DFT results

r²SCAN gives monoclinic MgAl₂TeO₆ in C2/c, monoclinic an electron effective mass of 1.40 m_e.

HSE predicts that monoclinic MgGaAlTe₂Se₂ in C2, monoclinic has a calculated band gap of 2.45 eV.

r²SCAN gives Y5Au2Bi in I4/mcm (remark: metallic, and in good metals electrons carry most of the heat) a bulk over shear modulus of 2.54, a longitudinal sound speed of 3.52 km/s, a transverse sound speed of 1.79 km/s, a mean sound speed of 2.01 km/s, a Debye temperature of 199 K and a minimum lattice thermal conductivity of 0.44 W/(m K).

r²SCAN gives tetragonal Zr₅GeSb₂ in I4/mcm, tetragonal a states at the Fermi level of 0.58 per eV per atom.

r2SCAN+rVV10 predicts that HgGaCl3 in P21 has a gap slope with pressure of -37.8 meV/GPa, a calculated gap slope with log volume of 0.53 eV, a calculated least direct gap slope with log volume of 0.17 eV and a hydrostatic bulk modulus of 14.1 GPa.

r²SCAN gives monoclinic Sc₆AgZn₃ in P2₁/m, monoclinic an electrons per atom (filled shells, Sc 3d) of 2.0, a band centre from the Fermi level (filled shells, Sc 3d) of -1.29 eV, an electrons per atom (filled shells, Ag 4d) of 9.7, a band centre from the Fermi level (filled shells, Ag 4d) of -5.40 eV, an electrons per atom (filled shells, Zn 3d) of 9.9 and a band centre from the Fermi level (filled shells, Zn 3d) of -7.15 eV.

r²SCAN gives tetragonal LaInSn₂ in P4/mmm, tetragonal an interband ε2 (0.5 eV) of 97, an interband ε2 (0.75 eV) of 77, an interband ε2 (1 eV) of 49, an interband ε2 (1.25 eV) of 38, an interband ε2 (1.5 eV) of 30 and an interband ε2 (2 eV) of 16.

r²SCAN gives Ti5Sn2As2 in Cmce a mean Bader charge (Ti) of 1.19 e, a mean Bader charge (Sn) of -1.30 e and a mean Bader charge (As) of -1.68 e.

r2SCAN+rVV10 predicts that triclinic C₅H₆N₃Br in P1̄, triclinic has an electron mass (at 17° from [1−11]) of 2.3 m_e, an electron mass (at 2° from [110]) of 3.5 m_e and an electron mass (at 28° from [10−1]) of 9.2 m_e.

r²SCAN gives Cs4Cd2PbGe in Amm2 a quadrupole coupling size (Ge) of 13.7 MHz and a highest NQR line (Ge) of 2.28 MHz.

r2SCAN+U+rVV10 predicts that InTiVBr6 in C2 has a magnetisation of 0.17 T.

r²SCAN predicts that rhombohedral ScCoIr₂Ga₄ in R3̄m, rhombohedral has a sizes of spin moments (with spin-orbit coupling, Co) of 1.32 μB.